Computed values

With rev-vdW-DF2, we obtain for Ni(dmap)2 adsorbed on Al-terminated Ni2Al3(10-11) (dmap: 1-dimethylamino-2-propoxide) a longest C-N bond length in the adsorbate of 1.50 angstrom and a length of the Ni–O bond in the adsorbed state of 2.17 angstrom.